Calculated properties

With PBEsol ΔSCF on r2SCAN+rVV10 geometries, we obtain for an F atom (bonded to 2 Hf of the surface) of reacted NF3 (split into F2N (on N) and F (on Hf)) on aminated m-HfO₂(001) (3.8 μ-NH₂ nm⁻², 3.8 μ-OH nm⁻²) (at a coverage of 0.95/nm²) (remark: not checked against measurements; the surface is metastable, as it has a lower form; other products may be lower) an E_B(F 1s) − E_B(F 1s, F bonded to N in NF₃ gas) of -5.55 eV.
Calculations on an F atom (in F6W; bonded to W, and to 2 Zn of the surface) of reacted WF6 (split into F5W (on O and Zn) and F (on Zn)) on wurtzite ZnO(101̄0) bearing 11.9 F per nm² after fluorination (at a coverage of 0.75/nm²) with r2SCAN ΔSCF on r2SCAN+rVV10 geometries (remark: not checked against measurements; the surface is metastable, as it has a lower form; other products may be lower) yield an E_B(F 1s) − E_B(F 1s, F bonded to W in WF₆ gas) of -1.28 eV, an initial-state contribution to the F 1s core-level shift relative to F bonded to W in gas-phase WF₆ of 0.18 eV and an electronic relaxation part of the fluorine 1s XPS shift, referenced to F attached to W in WF₆ vapour of -1.46 eV.
With PBEsol ΔSCF on r2SCAN+rVV10 geometries, we obtain for an F atom (bonded to Si of the surface; 1.4 Å below the adsorbate-free surface's top heavy atom) of reacted SF4 (split into F2S (with no bond to the surface) and 2 × F (on Si)) on Cl-covered Si(100)-p(2×1) with all dimers doubly occupied (one Cl per dimer Si) (at a coverage of 0.85/nm²) (remark: not checked against measurements; other products may be lower) a ΔBE F 1s vs. gaseous SF₄ reference averaged over 4 F atoms bonded to S of -2.47 eV.
With HSE06 ΔSCF on r2SCAN+rVV10 geometries, we obtain for an F atom (in F5W; bonded to W; F-W 1.88 Å) of the adsorbed product of the step WF6 → WF5* + F* on clean (101̄0)-oriented GaN surface (at a coverage of 1.01/nm²) (remark: not checked against measurements; the product may have lower forms; less sure, as electrons probably drifted into a level that the hole pulls down) an E_B(F 1s) − E_B(F 1s, F bonded to W in WF₆ gas) of -3.92 eV.